Task: estimate the HSE06@PBE result for rubidium silver bismuth chloride in No. 225 (on the lattice of Cs2AgBiCl6).
Answer: calculated band gap 2.87 eV

Q: What does GW (G0W0 from PBE) give for GaBP2 in P3m1 (+3% biaxial strain in the (0001) plane, other dimensions held)?
A: The calculated band gap is 1.28 eV.